Q: What does rev-vdW-DF2 give for a sheet of Ta7Se12 (#12) (2-layer stack)?
A: The theoretical band gap is 0.00 eV.

Task: estimate the LDA result for a neutral Mg interstitial in Mg5In2Ga (C2/m) (32-atom cell, from the pure elements) (remark: doubtful: it includes the strain energy of another functional's geometry).
Answer: formation energy 0.61 eV

Task: estimate the PBEsol result for a neutral Hf-on-Al antisite (site 3 of 4) in ScHf2Al9 (P4/mmm) (24-atom cell, from the pure elements).
Answer: formation energy 0.59 eV

Q: What does HSE06 give for Zr5Ru(100) surface (#12) (film 15.4 angstroms in thickness)?
A: The theoretical band gap is 0.00 eV.